DFT results

With HSEsol, we obtain for orthorhombic YTiO3 a spin moment per Ti atom of 0.65 μ_B. In experiments on YTiO3 (Pnma), the ordered moment is 0.77 μB (powder, for Ti, low temperature, neutron diffraction). With r2SCAN+D3, we obtain for CdI2-type TiCl2 a spin moment per Ti atom of 1.41 μ_B. With MS2, we obtain for tetragonal Na2Ti2Sb2O [I4/mmm] a spin moment per Ti atom of 0.52 μ_B. Calculations on tetragonal Na2Ti2As2O [I4/mmm] with B3LYP yield a spin moment per Ti atom of 0.57 μ_B. Calculations on Ti5Ge3 [P63/mcm] with PBE+D3 yield a spin moment per Ti atom of 0.00 μ_B. With HSE06+D3, we obtain for α-TiPd a spin moment per Ti atom of 0.80 μ_B. Calculations on C14 TiMn2 with vdW-DF-cx yield a spin moment per Ti atom of 0.00 μ_B and a spin moment per Mn atom of 0.00 μ_B. Calculations on CsCl-type TiCo with r2SCAN+D4 yield a spin moment per Ti atom of 0.26 μ_B and a spin moment per Co atom of 1.39 μ_B. Calculations on corundum-type Ti2O3 with revPBE+D3 yield a spin moment per Ti atom of 0.00 μ_B. Calculations on Mn5Si3-type Ti5Si3 with HSEsol yield a spin moment per Ti atom of 0.00 μ_B. Calculations on Ti4O7 [P-1] with DFT-PBE yield a spin moment per Ti atom of 0.29 μ_B. Calculations on half-Heusler TiCoSb with vdW-DF2 yield a spin moment per Ti atom of 0.00 μ_B and a spin moment per Co atom of 0.00 μ_B. Calculations on B19 TiPt [Pmma] with HSEsol yield a spin moment per Ti atom of 0.41 μ_B. With MS2, we obtain for B2 TiFe a spin moment per Ti atom of 0.00 μ_B and a spin moment per Fe atom of 0.00 μ_B. Calculations on TiNi austenite with DFT-PBE yield a spin moment per Ti atom of 0.00 μ_B and a spin moment per Ni atom of 0.00 μ_B. Calculations on rhombohedral TiF3 [R-3c] with DFT-HSE06 yield a spin moment per Ti atom of 0.71 μ_B. Calculations on spinel LiTi2O4 [Fd-3m] with revPBE+D3 yield a spin moment per Ti atom of 0.00 μ_B. Calculations on tetragonal TiRh with r2SCAN+D3 yield a spin moment per Ti atom of 0.26 μ_B. Calculations on A15 Ti3Ir [Pm-3n] with vdW-DF3-opt2 yield a spin moment per Ti atom of 0.00 μ_B.